DFT results

Cadmium substituting for calcium in CaAl4 (I4/mmm, tetragonal) (substitution level 1/9) was studied in BEEF-vdW, where its substitution energy equals 1.89 eV.
Within r2SCAN, the (010) surface of Ga2Al3As3Sb2 (Imm2) (8.3 Å film) is found to have a surface energy γ of 0.67 J m-2.
Mo2WZrS6Te2 (Cm) was studied in r²SCAN+D3(BJ), where its atomic volume equals 20.8 A^3/atom.
Neutral antisite germanium on the tin sublattice (next to 4 Ge) in Sn2Si5C2Ge5 (P1, triclinic) (supercell size: 28 atoms) was studied in r²SCAN+rVV10, where its mean density of states in a window of roughly ±0.4 eV centred on E_F equals 0.094 states/eV per atom.
The (11-20) face of Mg3Ga (P-6m2, hexagonal) (9.5 Å thick film) was studied in LDA, where its vacuum work function equals 3.69 eV.
A neutral indium monovacancy (12-fold site) in Zr4MoIn3 (P4/mmm, tetragonal) (32-atom supercell, referenced to the pure elements) was studied in PBEsol, where its energy of formation equals 2.08 eV.
Within rMS-RPBEl, cadmium substituting for gallium (site 1 of 3) in La2Pt3InGa4 (C222, orthorhombic) (substitution level 1/12) (remark: doubtful: it includes the strain energy of another functional's geometry) is found to have a substitution energy of 1.29 eV.
The neutral chlorine self-interstitial in CsCdVCl6 (P312, trigonal) (supercell size: 27 atoms) was studied in r2SCAN, where its net magnetic moment of the simulation cell (spin only) equals 5 Bohr magnetons and its maximum spin magnetic moment on a single atom equals 1.762 Bohr magnetons.
Within PET-OMat-S (machine-learned potential), the (1 0 0) face of Pt6Ni5Al (C2/m, monoclinic) (19.4 Å thick film) is found to have a surface energy γ of 1.59 J m-2.
A neutral nickel monovacancy in NiAl4 (I4/mmm, tetragonal) (Al-rich limit, 45-atom supercell) was studied in PBEsol, where its energy of formation equals 0.08 eV.
Within SOGGA, the neutral hydrogen interstitial in Ta6W5Ru (Immm, orthorhombic) (24-atom supercell, referenced to the pure elements) (remark: doubtful: it includes the strain energy of another functional's geometry) is found to have an energy of formation of -0.09 eV.
Within PBEsol, a film, in (110) orientation, of Zr2TaFe (thickness of about 9 Å, with substitution of the outermost Fe by Mn) is found to have a mean density of states in a window of roughly ±0.2 eV centred on E_F of 0.993 states/eV per atom.